Computed values

When the 193Ir Mössbauer parameters of tetragonal GaIrSc2 (P4/mmm) is calculated with DFT (r2SCAN), the quadrupole splitting (Ir) is -0.80 mm/s, the field gradient Vzz (Ir) is -5.18 ×10²¹ V/m² and the field gradient's asymmetry (Ir) is 0.00. When the 193Ir Mössbauer parameters of triclinic I5IrTe8 (P-1) is calculated with r²SCAN+rVV10, the quadrupole splitting (Ir) is 0.66 mm/s, the field gradient Vzz (Ir) is 3.99 ×10²¹ V/m² and the field gradient's asymmetry (Ir) is 0.67. We ran DFT (r2SCAN) on the 197Au Mössbauer spectrum of Sr8PtAu2N (P2/m) and found that its quadrupole splitting (Au) is -0.18 mm/s, its field gradient Vzz (Au) is -1.73 ×10²¹ V/m² and its field gradient's asymmetry (Au) is 0.18. We ran r²SCAN+rVV10 on the 197Au Mössbauer parameters of tetragonal AuCs2O2 (I4/mmm) and found that its quadrupole splitting (Au) is -6.99 mm/s, its field gradient Vzz (Au) is -61.9 ×10²¹ V/m² and its field gradient's asymmetry (Au) is 0.63. When the 193Ir Mössbauer parameters of trigonal Cu3Ir2Sc4 (P-3m1) is calculated with DFT (r2SCAN), the quadrupole splitting (Ir) is -3.21 mm/s, the field gradient Vzz (Ir) is -20.8 ×10²¹ V/m² and the field gradient's asymmetry (Ir) is 0.00. When the 197Au Mössbauer spectrum of PdAu2Ga6 (Immm) is calculated with DFT (r2SCAN), the quadrupole splitting (Au) is 0.12 mm/s, the field gradient Vzz (Au) is 1.04 ×10²¹ V/m² and the field gradient's asymmetry (Au) is 0.75. When the 197Au Mössbauer parameters of tetragonal AuNi2Sc5 (I4/mcm) is calculated with DFT (r2SCAN), the quadrupole splitting (Au) is 0.70 mm/s, the field gradient Vzz (Au) is 6.58 ×10²¹ V/m² and the field gradient's asymmetry (Au) is 0.00. We ran DFT (r2SCAN) on the 193Ir Mössbauer spectrum of InIr2O6 (P21/m) and found that its quadrupole splitting (Ir) is -4.05 mm/s, its field gradient Vzz (Ir) is -25.4 ×10²¹ V/m² and its field gradient's asymmetry (Ir) is 0.45. We ran DFT (r2SCAN) on the 193Ir Mössbauer parameters of trigonal F6IrKTl (P-31c) and found that its quadrupole splitting (Ir) is -6.98 mm/s, its field gradient Vzz (Ir) is -45.2 ×10²¹ V/m² and its field gradient's asymmetry (Ir) is 0.07. When the 197Au Mössbauer spectrum of Ca8PtAu2 (C2/m) is calculated with DFT (r2SCAN), the quadrupole splitting (Au) is -1.54 mm/s, the field gradient Vzz (Au) is -13.9 ×10²¹ V/m² and the field gradient's asymmetry (Au) is 0.54. We ran DFT (r2SCAN) on the 197Au Mössbauer parameters of tetragonal Al4AuY5 (P4/mmm) and found that its quadrupole splitting (Au) is -0.34 mm/s, its field gradient Vzz (Au) is -3.24 ×10²¹ V/m² and its field gradient's asymmetry (Au) is 0.00. When the 193Ir Mössbauer spectrum of BiGa2IrO8 (Cmmm) is calculated with DFT (r2SCAN), the quadrupole splitting (Ir) is 2.82 mm/s, the field gradient Vzz (Ir) is 18.1 ×10²¹ V/m² and the field gradient's asymmetry (Ir) is 0.27. When the 193Ir Mössbauer parameters of orthorhombic Ba4IrO8Ti (Cmmm) is calculated with DFT (r2SCAN), the quadrupole splitting (Ir) is -5.00 mm/s, the field gradient Vzz (Ir) is -29.2 ×10²¹ V/m² and the field gradient's asymmetry (Ir) is 0.84. We ran DFT (r2SCAN) on the 193Ir Mössbauer spectrum of LaIrZn2 (Cmcm) and found that its quadrupole splitting (Ir) is 5.36 mm/s, its field gradient Vzz (Ir) is 33.1 ×10²¹ V/m² and its field gradient's asymmetry (Ir) is 0.55. When the 193Ir Mössbauer parameters of orthorhombic Ga4IrPdY2 (Amm2) is calculated with DFT (r2SCAN), the quadrupole splitting (Ir) is 1.89 mm/s, the field gradient Vzz (Ir) is 11.6 ×10²¹ V/m² and the field gradient's asymmetry (Ir) is 0.58. When the 197Au Mössbauer parameters of monoclinic AuSeSn4Te2 (P2/m) is calculated with r²SCAN+rVV10, the quadrupole splitting (Au) is -1.11 mm/s, the field gradient Vzz (Au) is -10.5 ×10²¹ V/m² and the field gradient's asymmetry (Au) is 0.02. We ran r²SCAN+rVV10 on the 197Au Mössbauer parameters of monoclinic AuCl2CsI2 (P21/c) and found that its quadrupole splitting (Au) is 1.11 mm/s, its field gradient Vzz (Au) is 10.1 ×10²¹ V/m² and its field gradient's asymmetry (Au) is 0.49. When the 193Ir Mössbauer parameters of tetragonal BaIrZr (P4/nmm) is calculated with DFT (r2SCAN), the quadrupole splitting (Ir) is 0.27 mm/s, the field gradient Vzz (Ir) is 1.76 ×10²¹ V/m² and the field gradient's asymmetry (Ir) is 0.00. We ran r²SCAN+rVV10 on the 193Ir Mössbauer parameters of monoclinic AgCl6Ir (C2) and found that its quadrupole splitting (Ir) is 0.49 mm/s, its field gradient Vzz (Ir) is 3.00 ×10²¹ V/m² and its field gradient's asymmetry (Ir) is 0.56. We ran DFT (r2SCAN) on the 197Au Mössbauer parameters of orthorhombic Ag2Au2Zn7 (Imm2) and found that its quadrupole splitting (Au) is 1.10 mm/s, its field gradient Vzz (Au) is 10.2 ×10²¹ V/m² and its field gradient's asymmetry (Au) is 0.36. When the 193Ir Mössbauer parameters of orthorhombic Ir2MgTa (Pmmm) is calculated with DFT (r2SCAN), the quadrupole splitting (Ir) is 2.66 mm/s, the field gradient Vzz (Ir) is 16.3 ×10²¹ V/m² and the field gradient's asymmetry (Ir) is 0.59. We ran DFT (r2SCAN) on the 193Ir Mössbauer parameters of tetragonal Fe3IrPd12 (P4/mmm) and found that its quadrupole splitting (Ir) is -0.87 mm/s, its field gradient Vzz (Ir) is -5.63 ×10²¹ V/m² and its field gradient's asymmetry (Ir) is 0.00. We ran DFT (r2SCAN) on the 197Au Mössbauer parameters of tetragonal AgAu2Cu (P4/mmm) and found that its quadrupole splitting (Au) is 0.61 mm/s, its field gradient Vzz (Au) is 5.77 ×10²¹ V/m² and its field gradient's asymmetry (Au) is 0.00. When the 197Au Mössbauer parameters of tetragonal Au2Ca5Sb (I4/mcm) is calculated with DFT (r2SCAN), the quadrupole splitting (Au) is -1.09 mm/s, the field gradient Vzz (Au) is -10.3 ×10²¹ V/m² and the field gradient's asymmetry (Au) is 0.01. When the 197Au Mössbauer parameters of monoclinic AuPdTe4 (C2/m) is calculated with r²SCAN+rVV10, the quadrupole splitting (Au) is -1.43 mm/s, the field gradient Vzz (Au) is -13.4 ×10²¹ V/m² and the field gradient's asymmetry (Au) is 0.15. When the 197Au Mössbauer parameters of hexagonal Au3Ga6Y2 (P-62m) is calculated with DFT (r2SCAN), the quadrupole splitting (Au) is 0.80 mm/s, the field gradient Vzz (Au) is 7.03 ×10²¹ V/m² and the field gradient's asymmetry (Au) is 0.65. When the 197Au Mössbauer parameters of orthorhombic AuLa4Sn8 (Pmm2) is calculated with DFT (r2SCAN), the quadrupole splitting (Au) is 0.24 mm/s, the field gradient Vzz (Au) is 2.30 ×10²¹ V/m² and the field gradient's asymmetry (Au) is 0.03. When the 197Au Mössbauer spectrum of Au3InGa7 (R-3c) is calculated with DFT (r2SCAN), the quadrupole splitting (Au) is 1.60 mm/s, the field gradient Vzz (Au) is 14.1 ×10²¹ V/m² and the field gradient's asymmetry (Au) is 0.69. When the 193Ir Mössbauer parameters of monoclinic Cl8IrNa2Tl (P2/m) is calculated with r²SCAN+rVV10, the quadrupole splitting (Ir) is -2.76 mm/s, the field gradient Vzz (Ir) is -17.9 ×10²¹ V/m² and the field gradient's asymmetry (Ir) is 0.08. We ran DFT (r2SCAN) on the 197Au Mössbauer parameters of orthorhombic Ag5Au2In (Pbam) and found that its quadrupole splitting (Au) is -0.39 mm/s, its field gradient Vzz (Au) is -3.68 ×10²¹ V/m² and its field gradient's asymmetry (Au) is 0.02. When the 197Au Mössbauer parameters of monoclinic Ag3AuZn6 (P21/m) is calculated with DFT (r2SCAN), the quadrupole splitting (Au) is -0.18 mm/s. We ran DFT (r2SCAN) on the 193Ir Mössbauer parameters of tetragonal CrIr2Ta (I4/mmm) and found that its quadrupole splitting (Ir) is 0.53 mm/s, its field gradient Vzz (Ir) is 3.44 ×10²¹ V/m² and its field gradient's asymmetry (Ir) is 0.21.